Q: What does HSE06 on r2SCAN geometries give for a Ga atom (bonded to 5 O; to 6 O without the defect; 2.35 Å from the defect) at interstitial H (charge -1; as a hydroxyl; nearest metals Zn at 2.2 Å, Zn at 2.3 Å, Ga at 2.4 Å, In at 2.7 Å and In at 3.0 Å) in InGaZnO<sub>4</sub> in the amorphous phase (remark: such values missed their lab check; a learned potential made the glass; it may ionize in a larger cell; metals trap two of the electrons, and in HSE06 such forms are almost never as stable as charge +1; includes a lasting rearrangement of the glass; the sign means little, as η is near 1)?
A: The quadrupole interaction constant C_Q of the ⁷¹Ga nucleus is 15.5 MHz.

Task: estimate the LAK on r2SCAN geometries result for a Ga atom (bonded to 5 O; 3.06 Å from the defect) at interstitial H (charge -1; as a hydroxyl; nearest metals Ga at 2.6 Å, Ga at 2.6 Å, Ga at 2.8 Å, Ga at 2.9 Å and Ga at 3.1 Å) in amorphous Ga2O3 (remark: such values missed their lab check; a learned potential made the glass; metals trap two of the electrons, and in HSE06 such forms are almost never as stable as charge +1; includes a lasting rearrangement of the glass).
Answer: quadrupole interaction constant C_Q of the ⁷¹Ga nucleus -17.2 MHz

Q: What does HSE06 on r2SCAN geometries give for a Ga atom (bonded to 5 O; 3.41 Å from the defect) at interstitial H (charge -1; as H on metal; nearest metals In at 1.7 Å, In at 2.1 Å, Zn at 2.5 Å, In at 3.2 Å and In at 3.4 Å) in a-In–Ga–Zn–O with cation ratio In:Ga:Zn = 2:1:1 (remark: such values missed their lab check; a learned potential made the glass; usually not the lowest form at this charge; includes a lasting rearrangement of the glass)?
A: The quadrupole interaction constant C_Q of the ⁷¹Ga nucleus is -14.4 MHz.

Task: estimate the r²SCAN result for a Ga atom (bonded to 4 O at 1.77 to 1.88 Å) (the higher in coupling of 2 such) in amorphous gallium zinc oxide with an atomic Ga:Zn ratio of 5:1 (quenched structure 2, no defects) (remark: such values missed their lab check; a learned potential made the glass).
Answer: quadrupole interaction constant C_Q of the ⁷¹Ga nucleus -20.5 MHz and quadrupole asymmetry parameter η 0.76

Q: What does r²SCAN give for a Ga atom (neighbours O at 1.88, 1.90, 1.92 and 1.96 Å; H at 1.79 Å; nearest metal In at 3.11 Å; 1.79 Å from the defect) at an O vacancy holding one H (charge +1; as H on metal; the missing O was bonded to 2 In, 1 Ga and 1 Zn; nearest metals Ga at 2.0 Å, Zn at 2.2 Å, In at 2.4 Å, In at 2.6 Å and In at 2.8 Å) in a-In–Ga–Zn–O with cation ratio In:Ga:Zn = 4:1:1 (remark: such values missed their lab check; a learned potential made the glass; the sign means little, as η is near 1)?
A: The quadrupole interaction constant C_Q of the ⁷¹Ga nucleus is -10.2 MHz and the quadrupole asymmetry parameter η is 0.99.

Q: What does LAK on r2SCAN geometries give for a Ga atom (bonded to 5 O; 3.74 Å from the defect) at interstitial H (charge -1; as H on metal; nearest metals Ga at 1.6 Å, Ga at 2.0 Å, Ga at 2.8 Å, In at 3.2 Å and In at 3.2 Å) in amorphous indium gallium oxide with an atomic In:Ga ratio of 1:1 (remark: such values missed their lab check; a learned potential made the glass; usually not the lowest form at this charge)?
A: The quadrupole interaction constant C_Q of the ⁷¹Ga nucleus is 19.1 MHz.

Task: estimate the LAK on r2SCAN geometries result for a Ga atom (bonded to 4 O; 3.53 Å from the defect) at an O vacancy holding one H (charge -1; as H on metal; the missing O was bonded to 3 In; nearest metals In at 1.8 Å, In at 1.9 Å, In at 2.1 Å, Ga at 3.5 Å and In at 3.7 Å) in a-In–Ga–Zn–O with cation ratio In:Ga:Zn = 3:1:1 (remark: such values missed their lab check; a learned potential made the glass; it may ionize in a larger cell; metals trap two of the electrons, and in HSE06 such forms are almost never as stable as charge +1).
Answer: quadrupole interaction constant C_Q of the ⁷¹Ga nucleus -22.1 MHz

Task: estimate the HSE06 on r2SCAN geometries result for a Ga atom (neighbours O at 1.85, 1.92, 1.93 and 2.03 Å; H at 1.67 Å; nearest metal Zn at 2.84 Å; 1.67 Å from the defect) at interstitial H (charge -1; as H on metal; nearest metals Ga at 1.7 Å, Zn at 1.7 Å, Ga at 2.5 Å, Zn at 2.7 Å and Ga at 3.0 Å) in a-In–Ga–Zn–O with cation ratio In:Ga:Zn = 1:2:1 (remark: such values missed their lab check; a learned potential made the glass; usually not the lowest form at this charge; includes a lasting rearrangement of the glass).
Answer: quadrupole interaction constant C_Q of the ⁷¹Ga nucleus -9.4 MHz and quadrupole asymmetry parameter η 0.13